We ran HISS on Ba₁₁SrZn₁₂Ga₄ (P1) and found that its mean density of states in a window of roughly ±0.4 eV centred on EF is 0.684 states/eV per atom.

We ran DFT (r2SCAN) on Cd substituting for Mg in CaMg4Sn3 (P4/mmm) (25% Cd) and found that its mean density of states in a window of roughly ±0.4 eV centred on EF is 0.241 states/eV per atom.